Calculated properties

Fe substituting for Mg (4-fold site) in Mg2Mo3O8 (P63mc) (1 in 4) was studied in r2SCAN meta-GGA (remark: doubtful: this method may have relaxed the cell to another structure than the given one), where its largest atomic spin magnetic moment equals 3.647 μB.
Within LDA+U, MnNiS2O8 (P-3m1) is found to have a largest atomic spin magnetic moment of 4.714 μB.
The (010) surface of Ca2ScOsO6 (P21/c) (5.6 Å film) was studied in HSE06 hybrid DFT (remark: not the ground state), where its largest atomic spin magnetic moment equals 1.449 μB.
Within HSE06 hybrid DFT, Al1 Fe6 Ga2(100) (C2/m) (3.9 Å thick layer) is found to have a largest atomic spin magnetic moment of 3.332 μB.
An ultrathin sheet of CuSO4 (copper sulfate) (P2_1/m) (1-layer slab) was studied in r2SCAN+D3(BJ) (remark: not the ground state), where its largest atomic spin magnetic moment equals 0.670 μB.
Within r2SCAN meta-GGA, O12 Ru2 Y5 (C2/m) (remark: doubtful: differences from other cells or methods may come from unequal k-meshes, smearings or other settings) is found to have a largest atomic spin magnetic moment of 1.774 μB.
LiFeO3 (R-3) was studied in LAK, where its largest atomic spin magnetic moment equals 2.608 μB.
Cr1 F6 Tl1 (R-3) was studied in GGA-PBEsol, where its largest atomic spin magnetic moment equals 2.631 μB.
Within r2SCAN meta-GGA, Ca1 O4 Pu1 (R-3m) is found to have a largest atomic spin magnetic moment of 2.603 μB.
Cr1 F6 Mg1 Rb1(11-20) (P312) (5.2 Å thick layer) was studied in HSE06 hybrid DFT, where its largest atomic spin magnetic moment equals 2.477 μB.
Within GGA-PBEsol, Cd1 Rb1 Tb1 Te3 (Cmcm) (remark: not the ground state) is found to have a largest atomic spin magnetic moment of 5.823 μB.
The (010) surface of LiAg3Ru2O6 (C2/m) (13.3 Å film) was studied in BEEF-vdW, where its largest atomic spin magnetic moment equals 1.366 μB.
Ce1 Rb1 Se2 (R-3m) was studied in r2SCAN+SOC, where its largest atomic spin magnetic moment equals 0.993 μB and its maximum absolute local orbital moment equals 0.197 μB.
Within optB86b-vdW+U, Al1 S10 Te6 Zn15 (P1) (remark: doubtful) is found to have a largest atomic spin magnetic moment of 0.008 μB.
rhombohedral neodymium oxyfluoride(0001) (6.5 Å thick layer) was studied in HISS, where its largest atomic spin magnetic moment equals 2.899 μB.
Within TM, Ag2 Cr2 S6 Sb1(010) (C2/m) (16.1 Å thick layer) is found to have a largest atomic spin magnetic moment of 2.751 μB.
Ag4 Mn3 Te8 (R-3m) was studied in HISS, where its largest atomic spin magnetic moment equals 4.430 μB.
Cl4 Cs2 F2 Mn1(100) (I4/mmm) (3.4 Å thick layer) was studied in r2SCAN+rVV10, where its largest atomic spin magnetic moment equals 2.662 μB.
Within M05, Nb substituting for U in Cs2US4 (I4/mmm) (1 in 5) is found to have a largest atomic spin magnetic moment of 0.102 μB.
Within PBEsol+SOC, Ta incorporated on the Cu sublattice (Ta(Cu)) in C1 Cu1 N1 S1 (P6_3mc) (sublattice concentration 1/8) (remark: doubtful: differences from other cells or methods may come from unequal k-meshes, smearings or other settings) is found to have a largest atomic spin magnetic moment of 0.706 μB.
Within GGA-PBEsol, O12 V5 (P1) is found to have a largest atomic spin magnetic moment of 0.425 μB.
Within GGA-PBEsol, neutral F in an interstitial position (F(i)) in Ba4 P2 S1 (I4_1/amd) (28 atoms per supercell) (remark: doubtful: differences from other cells or methods may come from unequal k-meshes, smearings or other settings) is found to have a largest atomic spin magnetic moment of 0.135 μB.
As measured, BiFeO3 (R3c) has an ordered moment of 3.75 μB (R3c, for Fe). rhombohedral BiFeO3 (R3c) was studied in rMS-RPBEl, where its largest atomic spin magnetic moment equals 3.895 μB.
Ge2 Ir2 U1(100) (P4/nmm) (4.1 Å thick layer) was studied in DFT-LDA (remark: not the ground state; doubtful: the result may have an error that comes from the set-up or the analysis), where its largest atomic spin magnetic moment equals 1.147 μB.
W substituting for Ti in perovskite YTiO3 (Pnma) (1 in 8) was studied in HSE06 hybrid DFT (remark: doubtful: differences from other cells or methods may come from unequal k-meshes, smearings or other settings), where its largest atomic spin magnetic moment equals 2.144 μB.
Ta incorporated on the Ag sublattice (Ta(Ag)) in delafossite silver indium oxide (R-3m) (sublattice concentration 1/7) was studied in r2SCAN meta-GGA (remark: doubtful: differences from other cells or methods may come from unequal k-meshes, smearings or other settings), where its largest atomic spin magnetic moment equals 0.723 μB.
The (001) surface of Fe (Fm-3m) (3.4 Å film) was studied in r2SCAN meta-GGA (remark: doubtful), where its largest atomic spin magnetic moment equals 2.898 μB.
The (010) facet of BaNiF4 (barium nickel fluoride) (Cmc2_1) (7.2 Å thick layer) was studied in r2SCAN meta-GGA, where its largest atomic spin magnetic moment equals 1.768 μB.
Within N12-SX, C incorporated on the Se sublattice (C(Se)) in wurtzite magnesium selenide (P6_3mc) (sublattice concentration 1/24) (remark: doubtful: differences from other cells or methods may come from unequal k-meshes, smearings or other settings) is found to have a largest atomic spin magnetic moment of 0.746 μB.
Within optB88-vdW, the (100) surface of Rb2TiF5 (Immm) (10.0 Å film) is found to have a largest atomic spin magnetic moment of 0.924 μB.
W incorporated on the Al sublattice (W(Al)) in rhombohedral lanthanum aluminate (sublattice concentration 1/8) was studied in GGA-PBEsol (remark: doubtful: differences from other cells or methods may come from unequal k-meshes, smearings or other settings), where its largest atomic spin magnetic moment equals 1.277 μB.
Al5 Co1 Ir4(110) (P4/mmm) (8.4 Å thick layer) was studied in GGA-PBEsol (remark: doubtful), where its largest atomic spin magnetic moment equals 0.187 μB.